Formula & System & Theory & Remark & Result \\
\hline
Si & F–O defect pair (F$_\text{i}$–O$_\text{i}$), total magnetization (μB): 1 for q = 0, 0 for q = -1, metastable minimum for q = -1 & HISS & one charge is never the lowest (negative U); one charge would lose its carrier to a band; such values missed their lab check & E$_{rel}$ (q = 0, from the q = -1 geometry) 0.19 eV; electron–phonon coupling strength (Huang–Rhys factor) in charge state 0, from the geometry of charge state -1 7.8; effective phonon energy ħΩ in charge state 0, along the 0/-1 configuration coordinate 25 meV; E$_{rel}$ (q = -1, from the q = 0 geometry) 0.14 eV; electron–phonon coupling strength (Huang–Rhys factor) in charge state -1, from the geometry of charge state 0 5.6; effective phonon energy ħΩ in charge state -1, along the 0/-1 configuration coordinate 25 meV \\
amorphous phase of In-Ga-Zn-O with 1:4:1 cation stoichiometry & O atom (bonded to 1 In and 2 Ga; 3.98 Å from the defect) at an O vacancy holding one H (charge +1; as H on metal; the missing O was bonded to 1 In, 1 Ga and 1 Zn; nearest metals Ga at 1.9 Å, In at 2.1 Å, Zn at 2.2 Å, Ga at 3.5 Å and Zn at 3.6 Å) & r²SCAN & not checked against measurements; a learned potential made the glass; without the cell's charged background, about 0.2 eV higher per unit of positive charge; with the core hole its sign may differ & ΔE$_{B}$(O 1s, initial state) with respect to the pristine-film O average -0.07 eV; O 1s BE shift (initial state only, same atom, defective minus pristine) 0.07 eV \\
the gas-phase reaction Hf(CH3O)(MeCp)2(CH3) + cyclo[CH2SiH2CH2SiH2] → Hf(CH2SiH2CH2SiH2OCH3)(MeCp)2(CH3) & second reactant: a molecular model of a carbosilane ring of two Si; surface modeled: a low-k organosilicate & ωB97M-V//ωB97X-D3(BJ) & not checked against measurements; part of the path wasn't followed, so the barrier may be higher & enthalpy of the singlet transition state relative to the separated reactants at 298 K 68.8 kJ mol⁻¹ \\
ZrI$_{2}$ on the Al-terminated (110) surface of D0₂₃ ZrAl$_{3}$ & - & r2SCAN+rVV10//rev-vdW-DF2 & the same calculation in rev-vdW-DF2 missed its lab check & E$_{form}$ (ref. Zr(s), HI(g), H$_{2}$(g)) -4.47 eV \\